First-principles data

Q: What does r²SCAN+rVV10 give for the reaction S-S + H2O → S-OH + H-S of one molecule with one S-S bond in amorphous GeS2 (at one 2.06 Å bond picked as typical, with the attacked S bonded to 1 S and 1 Ge, and the leaving S to 1 S and 1 Ge at an angle of 102° to the bond, in the product) (remark: a learned potential made the glass)?
A: The distance between the attacked and leaving S atoms is 3.69 Å, the S(attacked)–O(molecule) distance is 1.65 Å, the interatomic distance between the reacting molecule's O and the migrating H is 4.23 Å and the S(leaving)–H(transferred) distance is 1.35 Å.